{"compound": "Na2ThSb2", "space_group": "P-3m1", "method": "r2SCAN+rVV10", "static relative permittivity": 20.2}
{"compound": "rhombohedral silver bismuth diselenide", "space_group": "R-3m", "method": "r2SCAN meta-GGA", "static relative permittivity": 83.5}